DFT results

| formula | space group | theory | formation energy per atom [eV atom⁻¹] |
|---|---|---|---|
| Sc6BCSn2 | Fm-3m | PET-OMAD-S (machine-learned potential) | -0.76 |
| Ba2MgS2Br2 | I4/mmm, tetragonal | rev-vdW-DF2 | -2.18 |
| Ba3SiSeS3O | R3m | DFT-LDA | -2.13 |
| Y2InCu3O6 | C2/m, monoclinic | DFT (PBEsol) | -1.97 |